Simulation summary

compound  system  method  remark  shortest O–Mo bond length between adsorbate and surface [Å]  C–C bond length in the adsorbate [Å]  adsorbate C–O bond length [Å]
CH₃CH(CH₃)OH adsorbed on the Mo(110) surface precovered with 10.7 × 10^14 O atoms/cm²  lateral cell area: 1.12 nm²  rev-vdW-DF2  the layer has a lower arrangement that the search missed  2.32  1.51  1.51